tetragonal Cu2BaO2 [I41/amd, no. 141], substitutional boron impurity at the copper site, 1 in every 12 substituted; DFT (r2SCAN); substitutional energy -0.62 eV
monoclinic ScYN2 [C2, no. 5], substitutional phosphorus impurity at the nitrogen site (site 1 of 3), 1 in every 24 substituted; SCAN+rVV10 (remark: doubtful: it includes the strain energy of another functional's geometry); substitutional energy 2.80 eV